PtFeTi₂Sb₂ (I4̄2d) by DFT-r2SCAN -> electronic dielectric constant 19.3, ionic dielectric constant 13.2, refractive index 4.39, birefringence magnitude 0.057, sub-bandgap reflectance 0.396, clamped-ion polarisability 22.5 Å³ per formula unit
2H-CuInO2 (P63/mmc) by DFT-r2SCAN -> position of the strongest infrared absorption band 379 cm^-1, maximum IR mode intensity 1057 km/mol, total IR intensity 1739 km/mol, largest ω_LO among the polar modes 715 cm^-1
inverse spinel SnMg₂O₄ (Imma) by DFT-r2SCAN -> theoretical electronic band gap 3.5 eV
CaMg2Au4 (I4/mmm) by PBEsol + SOC -> critical temperature T_c (Coulomb pseudopotential μ* = 0.10) 0.00 K, critical temperature T_c (Coulomb pseudopotential μ* = 0.16) 0.00 K
NaTlF4 (P3121) by DFT-r2SCAN -> electronic dielectric constant 2.62, ionic dielectric constant 6.16, refractive index 1.62, birefringence magnitude 0.008, sub-bandgap reflectance 0.056, clamped-ion polarisability 6.64 Å³ per formula unit
BiCaSe₂F (P4/nmm), T = 300 K by r2SCAN+rVV10 -> median free path of the heat carriers 9.6 nm, median group velocity of heat-carrying phonons 1.9 km s⁻¹, median relaxation time τ of the heat carriers 5.3 ps
V₄HfS₈ (P6₃/mmc) by DFT-r2SCAN -> 1D u_rms(Hf) at 0 K 0.032 angstrom, 1D u_rms(V) at 0 K 0.039 angstrom, 1D u_rms(S) at 0 K 0.047 angstrom
Co₃Mg₂O₈ (P1̄), T = 600 K by r2SCAN+U -> median free path of the heat carriers 21 nm, median group velocity of heat-carrying phonons 4.5 km s⁻¹, median relaxation time τ of the heat carriers 4.2 ps